DFT results

boron-doped AlN, hexagonal BN-like polymorph with planarity enforced, 8.33% cation-site doping, 0% biaxial strain relative to the wurtzite phase's (0001) plane, one Al₄₄B₄N₄₈ SQS cell
functional: LDA
remark: not checked against measurements
total energy difference with respect to the wurtzite-phase film: 385.6 meV per formula unit